When Cᵢ diffusion in cubic Mo₃Al (space group Pm3̄n) is calculated with RPBE + harmonic transition-state theory on rescaled r2SCAN geometries and vibrations (remark: not checked against measurements), the log10 diffusivity (m²/s, T = 100 °C) is -14.9, the log10 diffusivity (m²/s, T = 400 °C) is -11.3, the log10 diffusivity (m²/s, T = 800 °C) is -9.6, the diffusion E_a (local Arrhenius slope, 400 °C) is 0.60 eV and the base-10 logarithm of the Arrhenius prefactor for diffusion in m²/s at 400 °C is -6.9.
We ran r2SCAN + harmonic transition-state theory on an excess oxygen atom in a-Ti₄₂C₁₇N₄₁ (averaged over cells, tunneling neglected) (remark: not checked against measurements; a most stable site has a host atom moved to another place, and a lower one may have been missed; an unconverged hop may be higher; a cell of the glass isn't fully settled; the settled glass's own saddles weren't calculated, which makes the barrier unsure; for H in metallic glasses such barriers are mostly above the measured ones; a learned potential made the glass; may be off by several orders of magnitude) and found that its base-10 logarithm of the diffusivity in m²/s at 25 °C is -64.2, its base-10 logarithm of the diffusivity in m²/s at 100 °C is -52.6 and its base-10 logarithm of the diffusivity in m²/s at 400 °C is -32.2.
When Clᵢ diffusion in tetragonal RuO₂ (space group P4₂/mnm) (Cl replacing O at rest, the O atom expelled, slowest in-plane direction of (001)) is calculated with r2SCAN + harmonic transition-state theory (remark: not checked against measurements; run without spin, though r2SCAN would give the crystal moments; one saddle of the network is mostly a move of host atoms, with an assumed prefactor; an unconverged hop may be higher; most of the impurity would be trapped at vacancies, so a measured diffusivity would be lower; reaching this path from the most stable site may cost more), the log10 diffusivity (m²/s, T = 100 °C) is -21.2, the log10 diffusivity (m²/s, T = 400 °C) is -15.1, the log10 diffusivity (m²/s, T = 800 °C) is -12.4, the diffusion E_a (local Arrhenius slope, 400 °C) is 1.00 eV and the base-10 logarithm of the Arrhenius prefactor for diffusion in m²/s at 400 °C is -7.7.
When an excess oxygen atom in a-Ta₃₆Si₁₄N₅₀ (averaged over cells, tunneling neglected) is calculated with PBEsol + harmonic transition-state theory on rescaled r2SCAN geometries and vibrations (remark: not checked against measurements; a most stable site has a host atom moved to another place, and a lower one may have been missed; one hop may have a higher saddle; the chain of hops may not join up in DFT; leaves out a cell with no converged saddle; for H in metallic glasses such barriers are mostly above the measured ones; a learned potential made the glass; may be off by several orders of magnitude), the base-10 logarithm of the diffusivity in m²/s at 25 °C is -49.7 and the base-10 logarithm of the diffusivity in m²/s at 100 °C is -41.1.
When B migration by the interstitial mechanism in Ta2N (space group P-31m) (at rest B takes a site of N and pushes that atom out, in the fastest direction, within the (001) plane) is calculated with RPBE + harmonic transition-state theory on rescaled r2SCAN geometries and vibrations (remark: not checked against measurements; the lowest interstitial has a host atom off its site, which may take a high barrier to reach; in the undisturbed crystal it would dissolve less, bind to vacancies more strongly and perhaps move faster; reaching this path from the most stable site may cost more), the log10 diffusivity (m²/s, T = 100 °C) is -45.1, the log10 diffusivity (m²/s, T = 400 °C) is -28.0, the log10 diffusivity (m²/s, T = 800 °C) is -20.1, the diffusion E_a (local Arrhenius slope, 400 °C) is 2.84 eV and the base-10 logarithm of the Arrhenius prefactor for diffusion in m²/s at 400 °C is -6.8.
When Fᵢ diffusion in tetragonal Nb₄N₃ (space group I4/mmm) (F displacing N from its lattice site at rest, fast-direction diffusivity, near-isotropic) is calculated with r2SCAN + harmonic transition-state theory (remark: not checked against measurements; the lowest interstitial has a host atom off its site, which may take a high barrier to reach; most of the impurity would be trapped at vacancies, so a measured diffusivity would be lower), the log10 diffusivity (m²/s, T = 100 °C) is -49.1, the log10 diffusivity (m²/s, T = 400 °C) is -30.0, the log10 diffusivity (m²/s, T = 800 °C) is -21.1, the diffusion E_a (local Arrhenius slope, 400 °C) is 3.17 eV and the base-10 logarithm of the Arrhenius prefactor for diffusion in m²/s at 400 °C is -6.2.
We ran r2SCAN + harmonic transition-state theory on S migration by the interstitial mechanism in TiAl3 (space group I4/mmm) (in the fastest direction, within the (001) plane) (remark: not checked against measurements; one saddle of the network is mostly a move of host atoms, with an assumed prefactor; most of the impurity would be trapped at vacancies, so a measured diffusivity would be lower) and found that its log10 diffusivity (m²/s, T = 100 °C) is -14.8, its log10 diffusivity (m²/s, T = 400 °C) is -11.0, its log10 diffusivity (m²/s, T = 800 °C) is -9.3, its diffusion E_a (local Arrhenius slope, 400 °C) is 0.62 eV and its base-10 logarithm of the Arrhenius prefactor for diffusion in m²/s at 400 °C is -6.4.